DFT results

Task: estimate the DFT-PBEsol result for HfZrB (space group P2/m) ((001)-plane biaxial strain: +1.6%, cell clamped out of plane).
Answer: density of states within about 0.4 eV of the Fermi level 0.628 states/eV per atom, energy relative to the unstrained cell 8.560 meV/atom and mean in-plane stress, positive in tension 5.416 GPa

Q: What does DFT (LDA) give for CoPtNiGa (space group P4/nmm)?
A: The density of states within about 0.2 eV of the Fermi level is 1.047 states/eV per atom, the spin polarisation near the Fermi level is -58.17 % and the largest spin moment on one atom is 1.047 μB.